monoclinic PdPtGeSi [Cc] by DFT (PBE) -> DOS within ~0.4 eV of E_F 0.261 states/eV per atom
Zr3Co8Al [R3m], -3.6% uniaxial strain along [0001] by DFT (PBE) -> DOS within ~0.4 eV of E_F 1.266 states/eV per atom, spin polarisation near the Fermi level -32.18 %, maximum atom-resolved spin moment 0.965 μ_B, strain energy 9.352 meV per atom, uniaxial tensile stress (negative in compression) -6.713 GPa